First-principles data

Formula; Space group; System; Functional; Remark; Result
Mg2Ga; P31c; In_Ga (site 1 of 2), 1 in every 18 substituted; DFT-PBEsol; -; average nearest-neighbor distance at the 9-coordinate dopant site 2.916 angstrom
Mg4As3; I-43d; Ag_Mg, 1 in every 16 substituted; DFT (r2SCAN); -; "average nearest-neighbor distance at the 9-coordinate dopant site 3.014 angstrom; lattice volume change on a per-atom basis 3.311 %"
rhombohedral LaCuO3; -; vanadium substituting for lanthanum, 1 in every 8 substituted; DFT-PBEsol; doubtful: the result may have an error that comes from the set-up or the analysis; average nearest-neighbor distance at the 9-coordinate dopant site 2.273 angstrom
LaNiO3; R-3c; Hf substituting for La, 1 in 8; DFT (r2SCAN); doubtful: the result may have an error that comes from the set-up or the analysis; average nearest-neighbor distance at the 9-coordinate dopant site 2.446 angstrom
SrLaNiO4; Cmcm; Ti substituting for La, 1 in 4; DFT (r2SCAN); doubtful: the result may have an error that comes from the set-up or the analysis; average nearest-neighbor distance at the 9-coordinate dopant site 2.388 angstrom
Ba2LaRuO6; R-3; Ti substituting for Ba, 1 in 8; DFT (r2SCAN); not the ground state; "average nearest-neighbor distance at the 9-coordinate dopant site 2.476 angstrom; lattice volume change on a per-atom basis -2.376 %"
NaLa2FeO6; R-3; Zr_La, 1 in every 6 substituted; DFT (r2SCAN); doubtful: the result may have an error that comes from the set-up or the analysis; average nearest-neighbor distance at the 9-coordinate dopant site 2.481 angstrom
Ba2Cu6P3; P-62m; Ca_Ba, 1 in every 6 substituted; DFT (r2SCAN); -; "average nearest-neighbor distance at the 9-coordinate dopant site 3.096 angstrom; lattice volume change on a per-atom basis -5.944 %"